Computed values

## trigonal yttrium sesquioxide in P-3m1, trigonal, in the Gd2O3 lattice
HSE06 hybrid DFT results
calculated band gap: 5.57 eV
measured: unstrained Y2O3 (cubic, Ia-3): band gap 5.6 eV